compound & space group & method & remark & alloy formation enthalpy from the I$\bar{4}$2d parent compounds Li$_{2}$ClI and Na$_{2}$ClI [meV/atom] \\
\hline
NaLiClI & Cc & WC & doubtful: it includes the strain energy of another functional's geometry & -4.140 \\